First-principles data

| Compound | System | Functional | Remark | Result |
|---|---|---|---|---|
| BF3 adsorbed on Mo(110), with half a layer of O in threefold hollows (2×1) | coverage 0.89 per nm², intact | r2SCAN+rVV10 | - | surface preparation energy (distortion to the adsorption geometry) 0.25 eV; adsorbate strain energy (distortion/interaction analysis) 1.64 eV; interaction energy of the deformed adsorbate and surface -2.78 eV; E_c^nl contribution to E_ads -0.26 eV; ΔZPE of adsorption 0.02 eV; maximum harmonic frequency of the adsorbate 1309 cm⁻¹ |
| atomic H adsorbed on Si(100)-(2×1), with one Br on each dimer atom | coverage 0.85 per nm² | r2SCAN+rVV10 | a bond of the surface opens | surface preparation energy (distortion to the adsorption geometry) 2.27 eV; interaction energy of the deformed adsorbate and surface -3.51 eV; E_c^nl contribution to E_ads -0.05 eV; ΔZPE of adsorption 0.22 eV; maximum harmonic frequency of the adsorbate 2176 cm⁻¹ |
| CF2 adsorbed at the bare (010) face of α-MoO3 | coverage 0.77 per nm², intact | r2SCAN+rVV10 | electrons probably enter the slab's conduction band, so it's sensitive to the cell and method | surface preparation energy (distortion to the adsorption geometry) 4.39 eV; adsorbate strain energy (distortion/interaction analysis) 0.09 eV; interaction energy of the deformed adsorbate and surface -6.82 eV; E_c^nl contribution to E_ads -0.20 eV; ΔZPE of adsorption 0.15 eV; maximum harmonic frequency of the adsorbate 1164 cm⁻¹ |
| HfCp(NMe2)3 adsorbed on amorphous SiO2 with 4.1 Si-CH3 per nm² | coverage 0.69 per nm², intact | r2SCAN+rVV10 | one small patch, and a learned potential made the glass | surface preparation energy (distortion to the adsorption geometry) 0.01 eV; adsorbate strain energy (distortion/interaction analysis) 0.05 eV; interaction energy of the deformed adsorbate and surface -0.81 eV; E_c^nl contribution to E_ads -0.57 eV |
| EtCOOH adsorbed on Ir(111), with a quarter layer of O in fcc hollows (2×2) | coverage 0.98 per nm², intact | r2SCAN+rVV10 | at best metastable, as a reacted form is lower in r2SCAN+rVV10 | surface preparation energy (distortion to the adsorption geometry) 0.09 eV; adsorbate strain energy (distortion/interaction analysis) 0.21 eV; interaction energy of the deformed adsorbate and surface -1.62 eV; E_c^nl contribution to E_ads -0.41 eV |
| MeSO3H adsorbed on hydroxylated α-Al2O3(0001), with 15.3 bridging OH per nm² | coverage 0.73 per nm², intact | r2SCAN+rVV10 | at best metastable, as a reacted form is lower in r2SCAN+rVV10 | surface preparation energy (distortion to the adsorption geometry) 0.10 eV; adsorbate strain energy (distortion/interaction analysis) 0.02 eV; interaction energy of the deformed adsorbate and surface -0.79 eV; E_c^nl contribution to E_ads -0.27 eV |
| SiH(NMe2)3 adsorbed on bare NiAl(110) | coverage 1.08 per nm², intact | r2SCAN+rVV10 | at best metastable, as a reacted form is lower in r2SCAN+rVV10 | surface preparation energy (distortion to the adsorption geometry) 0.22 eV; adsorbate strain energy (distortion/interaction analysis) 0.75 eV; interaction energy of the deformed adsorbate and surface -2.04 eV; E_c^nl contribution to E_ads -0.73 eV |
| Si0.5Ge0.5(100)-(2×1) with H-capped dimers (one H per dimer atom) and adsorbed GeCl4 | coverage 0.82 per nm², intact | r2SCAN+rVV10 | one random arrangement of the alloy; at best metastable, as a reacted form is lower in r2SCAN+rVV10 | surface preparation energy (distortion to the adsorption geometry) 0.02 eV; adsorbate strain energy (distortion/interaction analysis) 0.00 eV; interaction energy of the deformed adsorbate and surface -0.37 eV; E_c^nl contribution to E_ads -0.31 eV; ΔZPE of adsorption 0.01 eV; maximum harmonic frequency of the adsorbate 446 cm⁻¹ |
| AsH3 adsorbate on a clean RuAl(110) substrate | coverage 1.00 per nm², intact | r2SCAN+rVV10 | at best metastable, as a reacted form is lower in r2SCAN+rVV10 | surface preparation energy (distortion to the adsorption geometry) 0.05 eV; adsorbate strain energy (distortion/interaction analysis) 0.04 eV; interaction energy of the deformed adsorbate and surface -1.59 eV; E_c^nl contribution to E_ads -0.22 eV; ΔZPE of adsorption 0.07 eV; maximum harmonic frequency of the adsorbate 2184 cm⁻¹ |
| atomic F adsorbed on fluorinated wurtzite ZnO(10-10), with 11.9 F per nm² | coverage 0.75 per nm² | r2SCAN+rVV10 | the gap nearly closes, so it's sensitive to the cell and method; the surface is metastable, as it has a lower form; a bond of the surface opens | surface preparation energy (distortion to the adsorption geometry) 1.55 eV; interaction energy of the deformed adsorbate and surface -4.05 eV; E_c^nl contribution to E_ads -0.16 eV; ΔZPE of adsorption 0.05 eV; maximum harmonic frequency of the adsorbate 354 cm⁻¹ |
| atomic Cl adsorbed on bare Ni(111) | coverage 1.20 per nm² | r2SCAN+rVV10 | - | surface preparation energy (distortion to the adsorption geometry) 0.09 eV; interaction energy of the deformed adsorbate and surface -4.00 eV; E_c^nl contribution to E_ads -0.18 eV; ΔZPE of adsorption 0.03 eV; maximum harmonic frequency of the adsorbate 299 cm⁻¹ |
| SiH3(NiPr2) on Ru(0001) precovered with 0.25 ML O in hcp sites, (2×2) cell | coverage 0.99 per nm², intact | r2SCAN+rVV10 | at best metastable, as a reacted form is lower in r2SCAN+rVV10 | surface preparation energy (distortion to the adsorption geometry) 0.04 eV; adsorbate strain energy (distortion/interaction analysis) 0.26 eV; interaction energy of the deformed adsorbate and surface -1.88 eV; E_c^nl contribution to E_ads -0.62 eV |